crystal & symmetry & method & result \\
\hline
Zr$_{3}$Zn$_{2}$Al & P4/mmm, no. 123 & DFT-r2SCAN & enthalpy of formation -0.35 eV/atom \\
LaIrGeO & P4/nmm, no. 129 & DFT-r2SCAN & 4s-projected electron count per Ge site in the occupied bands 1.5; mean energy of the filled germanium 4s states measured from the Fermi level -8.64 eV; 4p-projected electron count per Ge site in the occupied bands 2.7; mean energy of the filled germanium 4p states measured from the Fermi level -3.19 eV; 2p-projected electron count per O site in the occupied bands 4.7; mean energy of the filled oxygen 2p states measured from the Fermi level -3.79 eV \\